N grain-boundary diffusion in bcc Mo, Σ9 (221)/[1-10] symmetric tilt boundary; RPBE (remark: the same calculation in r2SCAN missed its lab check); activation energy for migration of interstitial N along [1-10]: 1.29 eV; activation energy for migration of interstitial N along [11-4]: 2.03 eV
diffusion of N along the Σ11 (113)[1-10] symmetric tilt GB in fcc Ir; GGA-PBEsol (remark: the same calculation in r2SCAN missed its lab check); activation energy for migration of interstitial N along [1-10]: 1.04 eV; activation energy for migration of interstitial N along [33-2]: 1.54 eV
N diffusion along the Σ = 5 symmetrical [001] tilt boundary on the (210) plane in body-centred cubic W; RPBE (remark: the same calculation in r2SCAN missed its lab check); activation energy for migration of interstitial N along [001]: 0.92 eV; activation energy for migration of interstitial N along [1-20]: 1.84 eV